Computed values

Task: estimate the r²SCAN+rVV10 result for the gold indium antimonide Au3InSb2 (P63/mmc, no. 194).
Answer: density 11.50 g/cm³, cohesive energy 3.36 eV/atom and states at Fermi level 0.436 per eV per atom

Q: What does r²SCAN+rVV10 give for chalcopyrite lithium aluminum telluride?
A: The density is 4.05 g/cm³, the energy above competing phases is -56 meV/atom and the cohesive energy is 3.42 eV/atom.

Task: estimate the r²SCAN result for the lanthanum praseodymium carbide LaPrC4 (P4/mmm, no. 123).
Answer: density 5.41 g/cm³, energy above competing phases 3 meV/atom and states at Fermi level 0.30 per eV per atom

Q: What does r²SCAN give for LiCaCuZn3 (P-6m2)?
A: The density is 5.07 g/cm³, the energy above competing phases is 12 meV/atom, the cohesive energy is 2.22 eV/atom and the states at Fermi level is 0.53 per eV per atom.